Computed values

NdGa2(0001) on top of HfS2(0001) was studied in r²SCAN+rVV10 (remark: this method failed a lab check: work of separation), where its work of separation equals 2.06 J/m².
ScNiBi(110) on top of Ga2AsP(112) [zincblende (110)] was studied in r²SCAN+rVV10, where its work of separation equals 1.36 J/m², its shortest distance across equals 2.33 Å and its interface dipole equals -0.71 eV.
Within r²SCAN+rVV10, CuTe(001) on top of GeS(100) (remark: this method failed a lab check: work of separation) is found to have a work of separation of 0.33 J/m².
Cmc21 SrBi2Ta2O9(110) on Fdd2 PdF4(110) was studied in r²SCAN+rVV10, where its work of separation equals 1.43 J/m², its shortest distance across equals 1.90 Å and its interface dipole equals -2.72 eV.
Within r²SCAN+rVV10, the In(101)/N-ended Ta2N(0001) interface is found to have a work of separation of 1.18 J/m², a work of adhesion (at most twice the metal's surface energy) of 1.03 J/m², a contact angle of 0 degrees and a spacing of 2.10 Å.
Within r²SCAN+rVV10, the Ir(111)/MoSi2(101) interface (remark: this method failed its lab check) is found to have a work of separation of 4.43 J/m², a work of adhesion (at most twice the metal's surface energy) of 4.43 J/m² and a contact angle of 58 degrees.
Within r²SCAN+rVV10, Mo3B2(110) on top of BaCu2Se2(001) (remark: this method failed a lab check: work of separation) is found to have a work of separation of 2.88 J/m².
Pd3Te2(110) on top of RbLuS2(0001) was studied in r²SCAN+rVV10 (remark: this method failed a lab check: work of separation), where its work of separation equals 0.52 J/m².
Within r²SCAN+rVV10, Pnnm CrB4(101) on Pnma PrScO3(101) (remark: this method failed a lab check: work of separation) is found to have a work of separation of 2.08 J/m².
Within r²SCAN+rVV10, CuZn(110) on TaB(101) (CrB structure) is found to have a work of separation of 3.45 J/m², a work of adhesion (at most twice the metal's surface energy) of 3.23 J/m², a contact angle of 0 degrees and a spacing of 1.45 Å.
Pd7Se4(010) on top of PtF4(110) was studied in r²SCAN+rVV10 (remark: this method failed a lab check: work of separation), where its work of separation equals 1.63 J/m².
TaB2(0001) on top of AlGa3N4(010) [wurtzite (11-20)] was studied in r²SCAN+rVV10 (remark: this method failed a lab check: work of separation), where its work of separation equals 3.00 J/m².
Within r²SCAN+rVV10, LaCu2(10-10) on top of PbZrO3(100) (remark: this method failed a lab check: work of separation) is found to have a work of separation of 1.93 J/m².
Pmmn Cu3Al(100) on R-3m Bi(0001) was studied in r²SCAN+rVV10, where its work of separation equals 1.01 J/m², its shortest distance across equals 2.80 Å and its contact potential equals 0.77 eV.
Ho2O2Se(01-11) on top of NaInSe2(10-11) was studied in r²SCAN+rVV10, where its work of separation equals 0.58 J/m², its shortest distance across equals 2.82 Å and its interface dipole equals 0.52 eV.
the Cr(110)/quartz-structured SiO2(0001) interface was studied in r²SCAN+rVV10 (remark: this method failed a lab check: a work of adhesion's change between two substrates), where its work of separation equals 0.28 J/m², its work of adhesion (at most twice the metal's surface energy) equals 0.28 J/m² and its contact angle equals 155 degrees.
Within r²SCAN+rVV10, the CuAu(101)/SrMoO4(112) interface (remark: this method failed a lab check: a work of adhesion's change between two substrates) is found to have a work of separation of 0.67 J/m², a work of adhesion (at most twice the metal's surface energy) of 0.67 J/m² and a contact angle of 121 degrees.
the Mo(110)/CaF2(111) interface was studied in r²SCAN+rVV10 (remark: this method failed a lab check: a work of adhesion's change between two substrates), where its work of separation equals 0.57 J/m², its work of adhesion (at most twice the metal's surface energy) equals 0.57 J/m² and its contact angle equals 146 degrees.
Within r²SCAN+rVV10, the TaNiTe2 homobilayer (remark: this method failed a lab check: work of separation) is found to have a work of separation of 0.386 J/m².
R-3m Bi2Te3(0001) on P63/m Ba4Ta2O9(0001) was studied in r²SCAN+rVV10, where its work of separation equals 0.24 J/m², its shortest distance across equals 3.49 Å and its interface dipole equals 1.43 eV.
Within r²SCAN+rVV10, LaNi2(111) on top of CoPt(101) is found to have a work of separation of 3.23 J/m², a shortest distance across of 2.52 Å and a contact potential of -1.83 eV.
Within r²SCAN+rVV10, SrTe(100) on top of Y2GeO5(10-1) is found to have a work of separation of 1.09 J/m², a shortest distance across of 2.42 Å and an interface dipole of -0.34 eV.
cubic La2O3(110) on top of Cu3NbSe4(110) was studied in r²SCAN+rVV10, where its work of separation equals 0.95 J/m², its shortest distance across equals 1.86 Å and its interface dipole equals -1.51 eV.
Within r²SCAN+rVV10, Th3N4(01-15) on top of cubic LaAlO3(110) is found to have a work of separation of 1.76 J/m², a shortest distance across of 1.99 Å and an interface dipole of -0.62 eV.
Ba(110) on TaN-ended Ta2N(10−11) (ε-Fe2N structure) was studied in r²SCAN+rVV10, where its work of separation equals 1.71 J/m², its work of adhesion (at most twice the metal's surface energy) equals 0.80 J/m², its contact angle equals 0 degrees and its spacing equals 2.01 Å.
Within r²SCAN+rVV10, Bi3Se4(0001) on top of LaCu2(0001) is found to have a work of separation of 2.12 J/m², a shortest distance across of 3.04 Å and a contact potential of 1.93 eV.
Within r²SCAN+rVV10, the TiN(001)/LiF(110) interface (remark: this method failed a lab check: a work of adhesion's change between two substrates) is found to have a work of separation of 0.60 J/m², a work of adhesion (at most twice the metal's surface energy) of 0.60 J/m² and a contact angle of 131 degrees.
Ba3SnO(110) on top of Lu2SiO5(20-1) was studied in r²SCAN+rVV10 (remark: this method failed a lab check: work of separation), where its work of separation equals 0.79 J/m².
Within r²SCAN+rVV10, HfS3(001) on top of K2SO4(010) is found to have a work of separation of 0.27 J/m², a shortest distance across of 3.06 Å and an interface dipole of -0.07 eV.
TiAl(101) on top of SrPd2(111) was studied in r²SCAN+rVV10, where its work of separation equals 2.37 J/m², its shortest distance across equals 2.56 Å and its contact potential equals 1.53 eV.
P4/nmm SnO(001) on I41/a CaZnF4(001) was studied in r²SCAN+rVV10, where its work of separation equals 0.51 J/m², its shortest distance across equals 3.14 Å and its interface dipole equals -0.10 eV.
Ca(111) on W-ended WC(0001) (tungsten carbide structure) was studied in r²SCAN+rVV10, where its work of separation equals 2.21 J/m², its work of adhesion (at most twice the metal's surface energy) equals 1.12 J/m², its contact angle equals 0 degrees and its spacing equals 2.84 Å.